Computed values

| Crystal | Space group | System | Functional | Result |
|---|---|---|---|---|
| UWN4 | P4/mmm | +1.5% biaxial strain in the (001) plane, other dimensions held | hybrid DFT (HSE06) | N(E) within ~0.2 eV of E_F 0.134 states/eV per atom; strain energy per atom 12.05 meV per atom; ⟨σ_∥⟩ (tension positive) 11.69 GPa |
| FeIr4Mg3 | P4/mmm | - | hybrid DFT (HSE06) | N(E) within ~0.2 eV of E_F 0.338 states/eV per atom; DOS spin polarization near E_F -4.10 %; G_H 95.46 GPa; VRH Young's modulus 243.3 GPa; elastic constant C11 319.7 GPa; elastic constant C12 96.22 GPa |